{"formula": "tetragonal potassium sodium vanadium oxide (K₂NaVO₈)", "sg": "I4̄2m", "xc": "LDA+U", "remark": "doubtful: the cell and its end members may not have kept one structure", "energy of mixing from K3VO8 and Na3VO8 in the I-42m structure [meV/atom]": 18.76}